Computed values

compound & symmetry & case & method & remark & surface energy [J/m^2] \\
\hline
Mn3Si & Fm-3m & (110) surface, 7.9 Å film & DFT-PBEsol & doubtful & 3.03 \\
InAgAsI(11-20) surface & R3m & film thickness 8.6 Å & DFT-PBE & doubtful: it includes the strain energy of another functional's geometry & 0.20 \\
CaC2(001) surface & I4/mmm & film thickness 9.5 Å & DFT-PBEsol & - & 0.72 \\
Hg5SeTe4(010) surface & Cm & film thickness 9.1 Å & DFT-PBEsol & - & 0.17 \\
rutile MoO2(001) surface & - & film thickness 6.7 Å & DFT-r2SCAN & - & 1.57 \\
Pb2SSe(110) surface & P4/mmm & film thickness 8.9 Å & PET-OMat-S (machine-learned potential) & - & 0.21 \\
HfTi5N6 & C2/m & (100) surface, 4.5 Å film & DFT-r2SCAN & doubtful: it includes the strain energy of another functional's geometry & 3.10 \\
Ga3In2N2As3(100) surface & Imm2 & film thickness 5.8 Å & MACE-MPA-0 (machine-learned potential) & - & 0.55 \\
In5P4As & I-4m2 & (100) surface, 8.5 Å film & DFT-r2SCAN & doubtful: it includes the strain energy of another functional's geometry & 0.67 \\
tetragonal MgH2(001) surface & - & film thickness 13.5 Å & DFT-r2SCAN & - & 0.82 \\
L12 PtNi3 & Pm-3m & (111) surface, 10.6 Å film & PW91 & doubtful: it includes the strain energy of another functional's geometry & 2.08 \\
AuCuSn2 & P-3m1 & (11-20) surface, 8.5 Å film & DFT-PBEsol & - & 0.90 \\